TaO₂ (tantalum dioxide) (space group #88) by DFT (r2SCAN) → m_e* (DOS) 1.0 m₀, 300 K effective density of conduction-band states N_C 2.6e+19 cm⁻³, energy separation between the two lowest conduction bands 0.02 eV, m_h 3.1 m₀, hole density-of-states effective mass 6.8 m₀, effective density of states in the valence band at 300 K 4.4e+20 cm⁻³
Ac₃PrRb₄O₈ (space group #166) by DFT (r2SCAN) → m_e* (DOS) 0.47 m₀, 300 K effective density of conduction-band states N_C 8.1e+18 cm⁻³, energy separation between the two lowest conduction bands 0.05 eV, m_h 1.6 m₀, hole density-of-states effective mass 2.6 m₀, effective density of states in the valence band at 300 K 1.1e+20 cm⁻³
Na2C2O4 (space group P21/c) by DFT (r2SCAN) → m_e* (DOS) 3.2 m₀, 300 K effective density of conduction-band states N_C 1.4e+20 cm⁻³, energy separation between the two lowest conduction bands 0.13 eV, m_h 6.3 m₀, hole density-of-states effective mass 22 m₀, effective density of states in the valence band at 300 K 2.5e+21 cm⁻³
Cs2LiTbCl6 (space group Fm-3m) by r2SCAN+rVV10 → m_e* (DOS) 3.3 m₀, 300 K effective density of conduction-band states N_C 1.5e+20 cm⁻³, energy separation between the two lowest conduction bands 0.00 eV, m_h 2.1 m₀, hole density-of-states effective mass 8.2 m₀, effective density of states in the valence band at 300 K 5.8e+20 cm⁻³
ZnCeAsN (space group #166) by DFT (r2SCAN) → m_e* (DOS) 3.5 m₀, 300 K effective density of conduction-band states N_C 1.6e+20 cm⁻³, energy separation between the two lowest conduction bands 0.16 eV, m_h 0.96 m₀, hole density-of-states effective mass 2.4 m₀, effective density of states in the valence band at 300 K 9.1e+19 cm⁻³
Ca₂BaSbAs (space group #99) by r2SCAN+rVV10 → m_e* (DOS) 0.62 m₀, 300 K effective density of conduction-band states N_C 1.2e+19 cm⁻³, energy separation between the two lowest conduction bands 0.15 eV, m_h 1.6 m₀, hole density-of-states effective mass 2.4 m₀, effective density of states in the valence band at 300 K 9.6e+19 cm⁻³
wulfenite (lead(II) molybdate) by DFT (r2SCAN) → m_e* (DOS) 4.7 m₀, 300 K effective density of conduction-band states N_C 2.5e+20 cm⁻³, energy separation between the two lowest conduction bands 0.44 eV, m_h 1.6 m₀, hole density-of-states effective mass 4.6 m₀, effective density of states in the valence band at 300 K 2.5e+20 cm⁻³
SnNpK₂S₄ (space group #10) by r2SCAN+rVV10 → m_e* (DOS) 12 m₀, 300 K effective density of conduction-band states N_C 1e+21 cm⁻³, E(next same-spin CB) − E(lowest CB) 0.00 eV, m_h 0.82 m₀, hole density-of-states effective mass 1.1 m₀, effective density of states in the valence band at 300 K 3e+19 cm⁻³